Computed values

crystal	symmetry	case	functional	result
W6O15N	#51	-	DFT-r2SCAN	least plasma energy over polarisations 1.05 eV; ratio of the second-greatest to the greatest of the three principal plasma energies 0.28; share of sunlight that a flat surface absorbs 59 %; transmittance of daylight through a film 200 nm thick 15 %; plasmonic quality −ε1/ε2 at 555 nm 0.00; reflectance at 555 nm 26 %
GaAl7Sb8	#216	temperature: 300	r2SCAN+rVV10	lattice thermal conductivity along c at 300 K by the Boltzmann equation in r2SCAN 41.54 W/(m K)
V2CH	#156	-	DFT-r2SCAN	density 5.45 g/cm³; energy above competing phases -24 meV/atom; states at Fermi level 0.45 per eV per atom
BeGa2GeP4	#121	temperature: 300	r2SCAN+rVV10	lattice thermal conductivity in its best direction at 300 K by the Boltzmann equation in r2SCAN 51.08 W/(m K); mean lattice thermal conductivity with one isotope of each element at 300 K by the Boltzmann equation in r2SCAN 53.90 W/(m K); share of the heat-carrying phonons' scattering that is by four-phonon collisions at 300 K by the Boltzmann equation in r2SCAN 6.0 %; free path beyond which half of the heat is carried at 300 K by the Boltzmann equation in r2SCAN 459.0 nm; lattice thermal conductivity along a at 300 K by the Boltzmann equation in r2SCAN 51.08 W/(m K); lattice thermal conductivity along b at 300 K by the Boltzmann equation in r2SCAN 51.08 W/(m K)
RaBa11Te4O24	#88	-	DFT-HSE06	computed band gap 5.1 eV
Ca3YO4	#166	(01-15) slab	DFT-r2SCAN	surface energy 0.9 J/m2
BeSiSb2	I-42d	-	TASK	computed band gap 1.0 eV
Ir2Pt3P10	#14	(102) slab	DFT-r2SCAN	surface energy 1.5 J/m2
MgInAlS4	Imma	-	r2SCAN+rVV10	shear modulus 33 GPa; Young's modulus 87 GPa
Cs3GaS3	#12	(11-1) slab	DFT-r2SCAN	ionization potential 3.5 eV
Ca2OBr2	#62	-	DFT-r2SCAN	density-of-states mass of the electrons 0.41 mₑ; density-of-states mass of the holes 3.90 mₑ; electrons' least distance to the next band, among the states near their edge 0.06 eV; electron mass in the lightest direction 0.41 mₑ; electron mass in the heaviest direction 0.44 mₑ; distance from the electrons' edge to the other spin's 0.00 eV
ZnV2O6	Pbcn	-	r2SCAN+U with the gap of HSE06, with independent particles	film's extinction coefficient k at 193 nm 1.41; film's refractive index n at 193 nm 1.98
Hf2Ta2CN3	#166	(01-18) slab	DFT-r2SCAN	work function 2.7 eV
RbCu3Sc2Te5	#63	-	DFT-r2SCAN	formation energy -0.9 eV/atom
kesterite Cu2ZnGeS4	-	-	strained cells' stresses (r2SCAN)	longitudinal modulus, as AMSET was given it 133 GPa
SnGe2O6	#162	temperature: 300	Boltzmann equation in r2SCAN	mean lattice thermal conductivity at 300 K by the Boltzmann equation in r2SCAN 30.89 W/(m K); lattice thermal conductivity in r2SCAN at 300 K in the worst direction 30.5 W/(m K); ratio of the best direction's lattice thermal conductivity to the worst's at 300 K by the Boltzmann equation in r2SCAN 1.04; mean width of the phonons, as a share of their frequency, at 300 K by the Boltzmann equation in r2SCAN 0.83 %; share of the lattice thermal conductivity that is tunnelling between modes at 300 K by the Boltzmann equation in r2SCAN 1.09 %